| Formula | Case | Functional | Remark | Result |
|---|---|---|---|---|
| a-SiO2 in the dried state (surface concentration of free OH: 1.4/nm²) with Si sites that are strained and exposed | reaction O-H* + Hf(MeCp)2Me(OMe) → O-Hf(MeCp)2Me* + MeOH (Hf(MeCp)2Me(OMe) = methoxo(methyl)bis(methylcyclopentadienyl)hafnium), 1.45 nm² surface unit cell, gas-phase pressure of 10 Pa | transition-state theory on rev-vdW-DF2//r2SCAN+rVV10 | this method missed its lab check on sticking probabilities; one patch of a glass that a learned potential made; the slab has a lower form; with estimated vibrations | log10 of the site-normalized net reaction rate in s⁻¹ at 150 °C, with competing channels neglected -1.4; log10 of the site-normalized net reaction rate in s⁻¹ at 250 °C, with competing channels neglected -0.6; log10 of the site-normalized net reaction rate in s⁻¹ at 350 °C, with competing channels neglected -1.3; log10 of the site-normalized net reaction rate in s⁻¹ at 450 °C, with competing channels neglected -1.8 |
| bare TiN(100) slab | reaction [C6H5S]* + Mo(CO)6 → [C6H5S]Mo(CO)5* + CO at a full inhibitor layer of benzenethiol (bound by PhSH → C6H5S* + ½ H2; 2.8 per nm²), 1.78 nm² supercell | r2SCAN+rVV10 | not checked against measurements; an unconfirmed saddle | ΔE_TS (vs. separated reactants) 0.65 eV |
| ruthenium (0001) surface with an ordered (2×2) oxygen adlayer in hcp hollows at 1/4 monolayer coverage | reaction HfCl4 → HfCl3* + Cl* at a full inhibitor layer of butanethiol (bound by BuSH → C4H9S* + ½ H2; 5.7 per nm²), 1.76 nm² supercell | r2SCAN+rVV10 | the inhibitors move aside, over an unknown barrier | transition-state Bader charge of the reacting Ru atom 0.40 e; transition-state Bader charge of the reacting O atom -1.14 e; transition-state Bader charge of the reacting Hf atom 2.45 e; transition-state Bader charge of the reacting Cl atom -0.50 e |
| amorphous Si3N4 with 4.3 NH2 and 4.3 NH per nm² | reaction N-[C6H12BO2]* + HfCl4 → N-HfCl3* + [C6H12BO2]Cl at a full inhibitor layer of pinacolborane (bound by HBpin + H* → BC6H12O2* + H2; 1.7 per nm²), less one molecule per cell,, 1.16 nm² cell, gas at 10 Pa | transition-state theory on rev-vdW-DF2//r2SCAN+rVV10 | not checked against measurements; its edge-sharing tetrahedra may be unusually reactive; one patch of a glass that a learned potential made; the slab has a lower form; with estimated vibrations | base-10 logarithm of the unimolecular rate constant from the adsorbed state in s⁻¹ at 250 °C -9.7 |
| hydroxylated (-111) surface of monoclinic HfO2 with terminal and bridging OH coverages of 2.3 and 2.3 nm⁻², respectively | reaction O-H* + RuCp2 → O-Ru(C5H5)* + CpH (RuCp2 = bis(cyclopentadienyl)ruthenium), 1.31 nm² supercell | r2SCAN+rVV10 | the reference surface relaxed to a lower form | d(Ru–O) of the new bond in the product 1.91 Å |
| OH-covered wurtzite CoO(0001) (5.7 bridging OH/nm²) as a model for the native oxide on Co | reaction O-H* + Ru(EtCp)2 → O-Ru(EtCp)* + EtCpH (Ru(EtCp)2 = bis(ethylcyclopentadienyl)ruthenium) at a full inhibitor layer of 3-hexyne (bound by hexyne + H* → C6H11*; 2.8 per nm²), 1.40 nm² supercell | optB88-vdW//r2SCAN+rVV10 | not checked against measurements; from a constrained structure, not a true saddle; this method nearly closes the oxide's gap | ΔE_TS (vs. separated reactants) 6.10 eV; barrier height measured from the adsorbed state 6.96 eV; change in transition-state energy on inhibition, inhibited minus uninhibited, most favourable site on each surface 5.47 eV |
| pristine Cu(110) | reaction HfCl4 → HfCl3* + Cl* at a full inhibitor layer of aniline (bound by aniline → C6H6N* + ½ H2; 3.7 per nm²), 1.08 nm² supercell | r2SCAN+rVV10 | not checked against measurements; from a constrained structure, not a true saddle; the inhibitors move aside, over an unknown barrier | ΔE_TS (vs. separated reactants) 0.12 eV; barrier height measured from the adsorbed state 0.81 eV; change in transition-state energy on inhibition, inhibited minus uninhibited, most favourable site on each surface 2.04 eV |
| disordered RuO2 on Ru(0001) with an OH density of 3.8 nm⁻² (ruthenium native-oxide model) | reaction O-H* + Ti(NMe2)4 → O-Ti(NMe2)3* + HNMe2 (Ti(NMe2)4 = tetrakis(dimethylamido)titanium), 1.57 nm² supercell | rev-vdW-DF2//r2SCAN+rVV10 | r2SCAN+rVV10 missed its lab check on barriers; a structure isn't fully relaxed; its electronic state is in doubt; one patch of a glass that a learned potential made | ΔE_TS (vs. separated reactants) -2.20 eV |